Simulation summary

Calculations on Co at the Σ13 (510)[001] symmetric tilt grain boundary in fcc Cu (solute concentration at the boundary of 1 atom/0.98 nm²) with DFT (PBEsol) (remark: only its sign in r2SCAN was checked against measurements) yield a solute-induced change in the work of separation per solute atom in the Rice-Wang model, solute staying where cleavage leaves it (negative = embrittling) of 0.25 eV.
With r2SCAN meta-GGA, we obtain for an O atom (bonded to 2 In and 2 Zn; 3.43 Å from the defect) at an O vacancy (charge 0; the missing O was bonded to 2 Ga and 1 Zn; nearest metals Zn at 1.5 Å, Ga at 1.6 Å, Ga at 2.3 Å, Ga at 2.5 Å and Ga at 3.4 Å) in amorphous In-Ga-Zn-O (In:Ga:Zn = 2:1:1) (remark: such values missed their lab check; a learned potential made the glass) a nuclear quadrupole coupling constant C_Q of ¹⁷O of 1.24 MHz and an EFG asymmetry parameter η of 0.71.
Calculations on CCNH2 adsorbed on Co(0001) with r²SCAN+rVV10//rev-vdW-DF2 (remark: the same calculation in rev-vdW-DF2 missed its lab check) yield an energy of formation from CH4(g), NH3(g) and H2(g) of 3.29 eV.
With transition-state theory on HSE06-D3(BJ)//r²SCAN+rVV10, we obtain for the reaction O-Si(nPr)Cl2* + H2O → O-SiCl2(OH)* + C3H8 (co-reactant's ligand exchange; following O-H* + Si(nPr)Cl3 → O-Si(nPr)Cl2* + HCl; the grafted Si is bonded to one O of the surface) on alpha-cristobalite SiO2 (101) surface, single silanol coverage 4.9 /nm² (slab model with a 1.63 nm² lateral cell) (remark: r2SCAN+rVV10 missed its lab check on barriers; a higher saddle may lie on the way) a lg(r/s⁻¹) per free surface site, gas → TS, 1 Torr, 100 °C of -19.8, a lg(r/s⁻¹) per free surface site, gas → TS, 1 Torr, 200 °C of -15.3, a lg(r/s⁻¹) per free surface site, gas → TS, 1 Torr, 300 °C of -12.5, a lg(r/s⁻¹) per free surface site, gas → TS, 1 Torr, 400 °C of -10.4, a log10 k_ads→TS (k in s⁻¹) at 100 °C of -18.2 and a log10 k_ads→TS (k in s⁻¹) at 200 °C of -12.0.
With r2SCAN meta-GGA, we obtain for the 11 non-hydroxyl O atoms (those within 4 Å of the defect) at interstitial H (charge -1; as a hydroxyl; nearest metals Zn at 2.2 Å, Ga at 2.4 Å, Ga at 2.6 Å, In at 2.7 Å and Ga at 3.1 Å) in amorphous InGaZnO4 (remark: not checked against measurements; a learned potential made the glass; the structure isn't a minimum in HSE06; metals trap two of the electrons, and in HSE06 such forms are almost never as stable as charge +1; includes a lasting rearrangement of the glass; without the cell's charged background, about 0.2 eV higher per unit of positive charge) an average initial-state O 1s BE shift vs. the same atoms in the defect-free cell of -0.03 eV.
With r²SCAN+rVV10, we obtain for an interstitial atom of Se sitting inside the free-standing GaSe monolayer (remark: not checked against measurements) a ΔHf (neutral, Δμ_Se = 0, bulk Se reference) of 0.68 eV, a formation energy at q = 0 under gallium-rich conditions of 1.94 eV and a formation energy at q = 0 under selenium-rich conditions of 0.68 eV.
With r2SCAN meta-GGA, we obtain for the N-B pair (N_C–B_C) in 4H-carborundum [P63mc] (polytype 4H, defect charge 0, on two C sites with C–Si distances of 1.89 Å (×4) and 1.88–1.90 Å (×4), respectively) (remark: such values missed their lab check; the frozen core may make Si's shifts 10 to 20% too large) an initial-state Si 2p core-level shift ΔEB with respect to the perfect crystal for the atom at 1.1 Å from the defect centre of -0.09 eV, an initial-state Si 2p core-level shift ΔEB with respect to the perfect crystal for the atom at 2.1 Å from the defect centre of 0.69 eV, an initial-state Si 2p core-level binding-energy shift relative to the perfect crystal, averaged over 2 atoms 2.5 Å from the defect center of -0.72 eV, an initial-state Si 2p core-level binding-energy shift relative to the perfect crystal, averaged over 2 atoms 3.0 Å from the defect center of 0.69 eV and an initial-state Si 2p core-level shift ΔEB with respect to the perfect crystal for the atom at 3.3 Å from the defect centre of -0.66 eV.
Calculations on an O atom (neighbours Ga at 1.85 Å (which has 4 O), In at 2.09 Å (6 O), In at 2.11 Å (6 O)) in amorphous In-Ga-Zn-O (In:Ga:Zn = 2:2:1) (pristine, quenched model 4, 1 eV broadening, energies calibrated against the measured ZnO peak) with r²SCAN with a full core hole (remark: such values missed their lab check; a learned potential made the glass) yield an O K-edge absorption onset at a cross section of 0.25 Mb of 531.79 eV, an O K-edge XAS centroid (528–548 eV) of 538.54 eV, an O K-edge XAS peak position (1st of 5 peaks) of 533.5 eV, an energy of the 2nd of 5 maxima in the oxygen K-edge X-ray absorption spectrum of 537.8 eV, a position of the 3rd of 5 oxygen K-edge X-ray absorption peaks of 539.5 eV and an energy of the 4th of 5 peaks in the oxygen K-edge X-ray absorption spectrum of 543.2 eV.
With rev-vdW-DF2, we obtain for the band of the O-H stretch of OH bonded to three Ru (one mode per cell) at the reacting site after the step H2O → OH* + H* (H2O dissociates at a bond to H) on bare Ru(0001) (1.0 nm² cell) (remark: not checked against measurements; the product may have lower forms) an IR band intensity per simulation cell (electric field along the surface normal) of 34 km/mol.
Calculations on a freestanding TiO2 thin film with (100) surfaces and 8 cation layers derived from the orthorhombic α-PbO2-type structure (Pbcn) (indices based on a 4.5 × 5.5 × 4.9 Å unit cell, bare surfaces) with r²SCAN+rVV10 (remark: the same calculation in HSE06 missed its lab check; the k-mesh can miss a band edge) yield an IP (bulk VBM, average of both sides) of 8.16 eV.
With ωB97M-V//r²SCAN+rVV10, we obtain for the reaction [C4H10O3P]H* + Hf(NEtMe)4 → [C4H10O3P]Hf(NEtMe)3* + HNEtMe (Hf(NEtMe)4 = tetrakis(ethylmethylamido)hafnium) at a full inhibitor layer of butylphosphonic acid (bound by BuPO3H2 + OH* → PC4H10O3* + H2O; 3.3 per nm²) on amorphous HfO2 with 6.7 OH per nm² (1.19 nm² cell) (remark: not checked against measurements; one patch of a glass that a learned potential made) a reaction energy from the separated reactants to the adsorbed products of -1.83 eV and a ΔE_rxn (separated reactants → separated products) of -1.20 eV.
Calculations on the reaction cyclo[CH(Si)CHCHCHCH]* → (Cp)* + Si* on Si-terminated TiSi(210) (axes b < c < a) with rev-vdW-DF2 (remark: not checked against measurements) yield an energy of reaction with all species adsorbed separately of -0.67 eV.
Calculations on the reaction AlCl* + H* → Al* + HCl* on Al/Ni-terminated NiAl(110) with optB88-vdW//rev-vdW-DF2 (remark: the same calculation in rev-vdW-DF2 missed its lab check) yield an activation energy relative to the separately adsorbed reactants of 2.21 eV.
Calculations on dissociation of adsorbed CHNH2 into adsorbed CNH2 and an adsorbed H atom on Ni-terminated δ-Ni2Si(100) (axes b < a < c) with harmonic transition-state theory on rev-vdW-DF2 (remark: this method missed its lab check on barriers) yield a log10(kf/s⁻¹) at 200 °C of 7.2, a log10(kf/s⁻¹) at 300 °C of 8.5, a log10(kf/s⁻¹) at 400 °C of 9.3 and a log10 of the reverse rate coefficient in s⁻¹ per surface site at 300 °C, for unit coverages of the reacting species of 10.3.
Calculations on the gas-phase dissociation ZnMe(OSiH3) → Zn(OSiH3) + CH3 with CCSD(T)//ωB97X-D3(BJ) (remark: not checked against measurements) yield a bond dissociation energy (BDE) at 0 K of 3.36 eV.
Calculations on the C-Al pair (C_O–Al_In) in c-diindium trioxide (charge +2, C1 symmetry, atom: the defect's C, with 2 O and 1 Al as neighbours) with r2SCAN meta-GGA (remark: the structure may be metastable in r2SCAN) yield a largest principal self-force constant with all other atoms frozen of 60.0 eV/Å², a self-force constant along the middle principal axis with the rest of the lattice frozen of 57.5 eV/Å² and a self-force constant along the softest principal axis with the rest of the lattice frozen of 8.52 eV/Å².